tetragonal Cu2SiO4 (space group I4_1/amd) by r2SCAN+U → shear modulus of elasticity 62 GPa, elastic modulus (E) 158 GPa
Cs2KAgF6 (space group Fm-3m) by hybrid DFT (HSE06) → calculated Eg^dir 3.09 eV